Task: estimate the HSE06@PBE result for ordered Ga<sub>0.25</sub>Al<sub>0.75</sub>As (No. 8).
Answer: calculated E<sub>g</sub>^dir 1.763 eV
In experiments on Ga0.25Al0.75As (alloy, F-43m), the smallest direct gap is 2.42 eV (300 K, Schottky barrier photoresponse).

Task: estimate the DFT (PBE) result for GaAl3PAs3 (R3m) (+2% biaxial strain in the (0001) plane).
Answer: calculated E<sub>g</sub>^dir 0.999 eV